First-principles data

Q: What does SevenNet-l3i5 (machine-learned potential) give for a sheet of Pb4S3O (remark: doubtful: the cell and its end members may not have kept one structure)?
A: The mixing enthalpy ΔH$_{mix}$ with respect to PbO and PbS in the same 2D structure is 102.1 meV/atom.